First-principles data

* Ba2TiSnO6 (P4/mmm): r²SCAN (remark: doubtful) average electron effective mass 0.74 m₀
* Hf2SiN4 (Cc): GGA-PBE average electron effective mass 1.48 m₀
* cinnabar (HgS) (P3221): PBEsol+D3(BJ) average electron effective mass 0.63 m₀; vs measured: HgS (zinc blende, F-43m): electron mass = 0.05 m_e
* marcasite ruthenium diphosphide: TPSS average electron effective mass 0.69 m₀
* Ca2HfSnO6 (Amm2): LAK average electron effective mass 0.39 m₀
* InGa4P5 (I-4m2): GGA-PBEsol average electron effective mass 0.16 m₀
* SnCdO2 (P4mm): r²SCAN+rVV10 average electron effective mass 0.33 m₀
* Ge3SiO8 (P2), (001) plane strained biaxially by +0.5%: r²SCAN average electron effective mass 0.29 m₀
* TiSiC2 (Cm), (001) plane strained biaxially by -2.4%: GGA-PBE (remark: doubtful) average electron effective mass 1.68 m₀
* SnSi3C4 (Amm2), uniaxially strained by -0.8% along [100]: LDA average electron effective mass 0.29 m₀
* HfGeSi2O8 (Pmmm), at 5 GPa: GGA-PBEsol average electron effective mass 0.46 m₀
* InScZnO4 (R3m), uniaxially strained by -1% along [11-20]: GGA-PBEsol average electron effective mass 0.26 m₀
* In3GaP4 (Pmm2), +3% biaxial (001) strain at constant perpendicular cell length: r²SCAN average electron effective mass 0.07 m₀
* B4N3P (Imm2): PBE+D3(BJ) average electron effective mass 0.63 m₀
* cesium dihydrogen phosphate (P21/m), +1.5% biaxial (001) strain at constant perpendicular cell length: revPBE+D3(BJ) average electron effective mass 0.48 m₀
* PbGeO2 (Cmc21): GGA-PBEsol average electron effective mass 0.31 m₀